First-principles data

At the LDA level, MgHfPd$_2$ (Fm$\bar{3}$m) (+3% equibiaxial strain in (111), other strain components zero) shows a DOS near E$_F$ (about ±0.2 eV) of 0.614 states/eV per atom and a mean Fermi velocity ⟨v$_F$⟩ of 5.861 10⁵ m/s.
At the MS-B86bl level, GeSiCSn (P3m1) (P = 15 GPa) shows a DOS near E$_F$ (about ±0.2 eV) of 0.029 states/eV per atom.
At the HSE12s level, Ni5Al (Cmmm) (remark: doubtful: the cell isn't fully relaxed) shows a DOS near E$_F$ (about ±0.2 eV) of 0.269 states/eV per atom, a spin polarisation in the vicinity of the Fermi level of -4.81 % and a largest atomic spin magnetic moment of 1.017 μ_B.
At the r2SCAN+rVV10 level, inverse Heusler Mn$_2$RuSn shows a DOS near E$_F$ (about ±0.2 eV) of 0.307 states/eV per atom, a mean Fermi velocity ⟨v$_F$⟩ of 5.044 10⁵ m/s, a spin polarisation in the vicinity of the Fermi level of 72.99 % and a largest atomic spin magnetic moment of 3.992 μ_B.
At the LDA level, Pd$_5$Mn (Cmmm) shows a DOS near E$_F$ (about ±0.2 eV) of 1.274 states/eV per atom, a spin polarisation in the vicinity of the Fermi level of 20.05 % and a largest atomic spin magnetic moment of 3.816 μ_B.
At the rMS-RPBEl level, Mg$_2$CuGa$_3$ (Pmm2) shows a DOS near E$_F$ (about ±0.2 eV) of 0.330 states/eV per atom.
According to MS-B86bl, Sc$_3$As$_2$S (Immm) (P = 20 GPa) has a DOS near E$_F$ (about ±0.2 eV) of 0.239 states/eV per atom.
At the BEEF-vdW level, TiPt$_2$Se$_5$Te (Cm) (P = 1.5 GPa) shows a DOS near E$_F$ (about ±0.2 eV) of 0.178 states/eV per atom.
According to optB88-vdW, hcp hafnium (P6$_3$/mmc) (under biaxial strain of -1% in the (10$\bar{1}$0) plane) has a DOS near E$_F$ (about ±0.2 eV) of 0.810 states/eV per atom, a mean Fermi velocity ⟨v$_F$⟩ of 3.923 10⁵ m/s, a strain energy E$_s$ of 3.337 meV/atom and a mean in-plane stress (negative in compression) of -2.285 GPa.
At the mTASK level, PtPdSe$_4$ (C2/m) (under biaxial strain of +0.75% in the (100) plane) shows a DOS near E$_F$ (about ±0.2 eV) of 0.266 states/eV per atom.
According to r2SCAN, Mg$_3$Ca (Fm$\bar{3}$m) has a DOS near E$_F$ (about ±0.2 eV) of 0.530 states/eV per atom, a mean Fermi velocity ⟨v$_F$⟩ of 6.757 10⁵ m/s, a ħω_p (directional average) of 5.006 eV and a ρ$_{0λ}$ averaged over transport directions of 15.16 10⁻¹⁶ Ω m².
At the LDA level, Ti$_2$CO (R3m) shows a DOS near E$_F$ (about ±0.2 eV) of 0.219 states/eV per atom and a mean Fermi velocity ⟨v$_F$⟩ of 2.938 10⁵ m/s.
According to r2SCAN+SOC, ZnCu$_3$ (Fm$\bar{3}$m) has a DOS near E$_F$ (about ±0.2 eV) of 0.280 states/eV per atom.
According to BEEF-vdW, CaScB$_4$ (P6/mmm) has a DOS near E$_F$ (about ±0.2 eV) of 0.219 states/eV per atom.
At the AM05 level, InCu2Bi (Pm) (at 8 GPa) shows a DOS near E$_F$ (about ±0.2 eV) of 0.330 states/eV per atom and a mean Fermi velocity ⟨v$_F$⟩ of 10.48 10⁵ m/s.
According to SCAN, NiCu (P$\bar{6}$m2) (with the lattice vectors of PdCu) has a DOS near E$_F$ (about ±0.2 eV) of 0.857 states/eV per atom, a mean Fermi velocity ⟨v$_F$⟩ of 4.372 10⁵ m/s, a spin polarisation in the vicinity of the Fermi level of -60.70 % and a largest atomic spin magnetic moment of 0.777 μ_B.